{"compound": "ScTaP", "space_group": "#129", "method": "DFT-PBEsol", "mean atomic volume [Å³/atom]": 17}
{"compound": "Mg2Cd4S3Se3", "space_group": "#10", "method": "EV93", "CBM effective mass [m₀]": 0.22}
{"compound": "TaNi2", "space_group": "#65", "system": "in the TaRh2 lattice", "method": "PET-OMat-S (machine-learned potential)", "remark": "without LO-TO splitting", "top zone-centre optical mode [cm-1]": 145}
{"compound": "Ca3AlO", "space_group": "#221", "system": "under uniaxial strain of +1% in the [110] direction, other dimensions fixed", "method": "SOGGA", "average DOS within approximately ±0.2 eV of the Fermi level [states/eV per atom]": 0.698, "elastic strain energy [meV atom⁻¹]": 0.620, "stress along the uniaxial loading direction (positive for tension) [GPa]": 1.083}
{"compound": "AuPS2", "space_group": "#6", "system": "+2% equibiaxial strain in (100), other strain components zero", "method": "HSE06+D3", "calculated band-gap energy [eV]": 1.4}
{"compound": "HfZrGeP", "space_group": "#160", "method": "DFT-PBEsol", "ρ_0λ averaged over transport directions [10⁻¹⁶ Ω m²]": 12.60, "ρ_0λ within the basal plane [10⁻¹⁶ Ω m²]": 14.85, "ρλ along the c-axis [10⁻¹⁶ Ω m²]": 9.673, "ν_VRH": 0.362, "speed of sound (longitudinal, polycrystalline) [km/s]": 4.723, "polycrystalline transverse sound velocity [km/s]": 2.193}
{"compound": "ZrVWSi6", "space_group": "#42", "method": "PET-MAD-S 1.6 (machine-learned potential)", "remark": "without LO-TO splitting", "top zone-centre optical mode [cm-1]": 404}
{"compound": "AgZnBiO4", "space_group": "#82", "method": "DFT-PBEsol", "lowest zone-centre optic mode frequency (negative when imaginary) [cm-1]": 41.53}
{"compound": "HfSn2S6", "space_group": "#148", "method": "HSE06+D3(BJ)", "remark": "without LO-TO splitting", "top zone-centre optical mode [cm-1]": 343}
{"compound": "NaLiZnO2", "space_group": "#156", "method": "DFT (r2SCAN)", "calculated band-gap energy [eV]": 2.3}
{"compound": "ScCuS2", "space_group": "#156", "method": "DFT (LDA)", "remark": "doubtful: it includes the strain energy of another functional's geometry", "E_form [eV/atom]": -1.4}
{"compound": "ScPt2Zn", "space_group": "#139", "method": "optB86b-vdW", "remark": "doubtful: it includes the strain energy of another functional's geometry", "E_form [eV/atom]": -1.0}
{"compound": "La2FeZnO6", "space_group": "R-3", "method": "MACE-MPA-0 (machine-learned potential)", "remark": "without LO-TO splitting", "top zone-centre optical mode [cm-1]": 438}
{"compound": "Ta2W3Nb2", "space_group": "#166", "method": "hybrid DFT (HSE06)", "calculated band-gap energy [eV]": 0.0}
{"compound": "In4Te3", "space_group": "#166", "method": "DFT-PBEsol", "average DOS within approximately ±0.2 eV of the Fermi level [states/eV per atom]": 0.480}
{"compound": "LaYV2O8", "space_group": "I-4", "system": "-2% biaxial strain in the (100) plane", "method": "DFT (r2SCAN)", "remark": "without LO-TO splitting", "top zone-centre optical mode [cm-1]": 860}
{"compound": "IrCoAl2", "space_group": "#225", "method": "DFT (r2SCAN)", "electron-phonon coupling parameter": 0.111, "electron mean free path (EMFP) at 300 K [nm]": 74.84}
{"compound": "ordered In0.75Al0.25P0.5As0.5", "space_group": "#38", "system": "+0.5% uniaxial strain parallel to [001]", "method": "DFT-PBEsol", "elastic strain energy [meV atom⁻¹]": 0.113, "stress along the uniaxial loading direction (positive for tension) [GPa]": 0.287}
{"compound": "InGa2BP4", "space_group": "#160", "system": "+1% equibiaxial strain in (0001)", "method": "hybrid DFT (HSE06)", "calculated band-gap energy [eV]": 0.8}
{"compound": "Ag2Au2SnPbO4", "space_group": "#5", "system": "+0.5% equibiaxial strain in (001)", "method": "DFT-PBEsol", "remark": "without LO-TO splitting", "top zone-centre optical mode [cm-1]": 535}
{"compound": "Pb2S3", "space_group": "#166", "system": "in the Sn2S3 lattice", "method": "rVV10", "remark": "without LO-TO splitting", "top zone-centre optical mode [cm-1]": 239}
{"compound": "La2CoSn", "space_group": "#160", "method": "PET-OMat-S (machine-learned potential)", "C44 [GPa]": 23.49, "ν_VRH": 0.280, "speed of sound (longitudinal, polycrystalline) [km/s]": 2.649, "polycrystalline transverse sound velocity [km/s]": 1.464, "Debye characteristic temperature from elastic data [K]": 163.4}
{"compound": "Ca2Au", "space_group": "#64", "system": "-0.5% uniaxial strain parallel to [100]", "method": "r2SCAN+SOC", "average DOS within approximately ±0.2 eV of the Fermi level [states/eV per atom]": 0.770}
{"compound": "CsCl-type KH", "system": "+2.4% equibiaxial strain in (001), other strain components zero", "method": "optPBE-vdW", "remark": "without LO-TO splitting", "top zone-centre optical mode [cm-1]": 371}
{"compound": "TiRh2Al3", "space_group": "#123", "system": "+0.75% equibiaxial strain in (001)", "method": "AM05", "calculated band-gap energy [eV]": 0.0}
{"compound": "Mn2W", "space_group": "#12", "method": "r2SCAN+SOC", "average DOS within approximately ±0.2 eV of the Fermi level [states/eV per atom]": 0.753, "maximum spin magnetic moment on a single atom [μ_B]": 2.795, "largest single-atom μ_orb (magnitude) [μ_B]": 0.018}
{"compound": "TiV2C2N", "space_group": "#5", "method": "SOGGA11", "average DOS within approximately ±0.4 eV of the Fermi level [states/eV per atom]": 0.596, "mixing enthalpy with respect to Immm Ti3C2N and Immm V3C2N [meV atom⁻¹]": 9.243}
{"compound": "MnCrAl", "space_group": "#129", "method": "DFT (r2SCAN)", "E_form [eV/atom]": 0.0}
{"compound": "MgAg2Al2", "space_group": "C2/m", "system": "+2.4% biaxial strain in the (001) plane", "method": "DFT (r2SCAN)", "a [angstrom]": 13.58, "b lattice parameter [angstrom]": 4.561, "lattice parameter c [angstrom]": 2.991, "crystal density [g cm⁻³]": 5.513, "mean NN distance [angstrom]": 2.749, "shortest Ag nearest-neighbour distance [angstrom]": 2.699}
{"compound": "ordered PtS0.5Se0.5", "space_group": "#115", "system": "-1% uniaxial strain parallel to [110]", "method": "DFT-PBEsol", "lowest zone-centre optic mode frequency (negative when imaginary) [cm-1]": 97.15}
{"compound": "CaSn2Te3", "space_group": "P-3m1", "method": "MS0", "hole effective mass m_h* harmonically averaged over directions [m₀]": 0.121}
{"compound": "Rb2VF4", "space_group": "#139", "system": "-0.5% equibiaxial strain in (001)", "method": "DFT (LDA)", "magnetic moment [μ_B/atom]": 0.0}